First-principles data

Compound & System & Functional & Remark & Result \\
\hline
Pca2₁ HfO₂ with 6.25% Ce on the cation sites & (111) thin film, -2% epitaxial strain, one Hf₃₀Ce₂O₆₄ SQS supercell, lowest unconstrained path found for ferroelectric switching of 32 f.u. & HSE06 on r2SCAN+rVV10 geometries & - & calculated bandgap energy (at the transition state) 4.17 eV \\
amorphous-phase InGaZnO₄ & Ga atom (bonded to 4 O at 1.83 to 1.92 Å), defect-free, melt-quenched sample 2 & HSE06 on r2SCAN geometries & such values missed their lab check; a learned potential made the glass & ⁷¹Ga quadrupole coupling constant (C_Q) 29.2 MHz \\
cluster of 4 Ru atoms on a single layer of 1T-SnS₂ & lowest total energy among the structures sampled, no cluster-surface reaction & r2SCAN+rVV10 & this method missed its lab check; a much lower form may have been missed; rests on an intact structure that is metastable against reacting with the surface; the flat form isn't level & reaction energy for cluster(N) → cluster(N−1) + isolated adatom, all adsorbed 2.85 eV; E_frag (2 + 2 atoms, fragments adsorbed) 5.53 eV \\
SiHOC(CF₃)(CHC(CF₃)(O))* → hfac* + SiH* on Rh(211) & hfac: hexafluoroacetylacetonate & r2SCAN+rVV10//rev-vdW-DF2 & the same calculation in rev-vdW-DF2 missed its lab check; a lower path, on which other bonds change too, may exist; the saddle is mainly another motion than the bond's breaking; the slab's lower magnetic state isn't used & forward activation barrier from the adsorbed reactant 0.81 eV \\